Calculated properties

Compound  Symmetry  Functional  HSE06-calculated refractive-index anisotropy Δn  n (HSE06)  measured
GeSnTe₂  Pmc2₁, #26  HSE06, on the structure from r2SCAN+rVV10, of the electrons alone, at long wavelengths  0.460  4.223  -
AlSnF5  P21  HSE06, on the structure from r2SCAN, of the electrons alone, at long wavelengths  0.053  1.583  -
GaI₃InTl  P2₁/m, #11  HSE06, on the structure from r2SCAN+rVV10, of the electrons alone, at long wavelengths  0.078  2.749  -
B₂O₆SrZr  R3̄, #148  HSE06, on the structure from r2SCAN, of the electrons alone, at long wavelengths  0.133  1.755  -
C₂LiSi  I4̄m2, #119  HSE06, on the structure from r2SCAN, of the electrons alone, at long wavelengths  0.039  1.966  -
AsKO₇P₂  P1̄, #2  HSE06, on the structure from r2SCAN, of the electrons alone, at long wavelengths  0.101  1.666  -
Ge₄La₃N₁₁Ti₂  P4bm, #100  HSE06, on the structure from r2SCAN, of the electrons alone, at long wavelengths  0.085  2.375  -
La₂O₁₃Ti₅  C2, #5  HSE06, on the structure from r2SCAN, of the electrons alone, at long wavelengths  0.189  2.254  -
AlC₂N₄Na  Pnma, #62  HSE06, on the structure from r2SCAN+rVV10, of the electrons alone, at long wavelengths  0.338  1.655  -
MoNb₂O₈  P2₁/c, #14  HSE06, on the structure from r2SCAN+rVV10, of the electrons alone, at long wavelengths  0.250  2.576  -
Ba₃GeMgN₄  Pnna, #52  HSE06, on the structure from r2SCAN, of the electrons alone, at long wavelengths  0.034  2.377  -
B₄O₁₂Sr₂TiZr  P1̄, #2  HSE06, on the structure from r2SCAN, of the electrons alone, at long wavelengths  0.165  1.809  -
B₄Hg₃O₁₀Sr  P1, #1  HSE06, on the structure from r2SCAN, of the electrons alone, at long wavelengths  0.259  1.760  -
gallium nitride  I432, #211  HSE06, on the structure from r2SCAN, of the electrons alone, at long wavelengths  0.000  1.941  GaN (P63mc): refractive index 2.29 (300 K, infrared)
AsO₇P₂Rb  C2, #5  HSE06, on the structure from r2SCAN, of the electrons alone, at long wavelengths  0.142  1.592  -
PRhS  Pbca, #61  HSE06, on the structure from r2SCAN+rVV10, of the electrons alone, at long wavelengths  0.046  3.704  -
BiCr₂GdO₆  Pmc2₁, #26  HSE06, on the structure from r2SCAN, of the electrons alone, at long wavelengths  0.039  2.350  -
SnGeS2  P21  HSE06, on the structure from r2SCAN+rVV10, of the electrons alone, at long wavelengths  0.091  2.993  -